First-principles data

crystal, space group, case, theory, result
HfZrSeTe3, #8, "atomically thin sheet, 1 layer", vdW-DF-C09, DOS within ~0.2 eV of EF 0.205 states/eV per atom
(100)-oriented MgH2OCl2 surface, #62, 8.8 Å film, r2SCAN, EA 2.1 eV
(100)-oriented Y3ZnN surface, #63, 5.3 Å film, r2SCAN, DOS within ~0.4 eV of EF 0.856 states/eV per atom
CuInTe2, I-42d, "Si substituting for In, 1 in 8", r2SCAN, calculated E_LUMO − E_HOMO 0.000 eV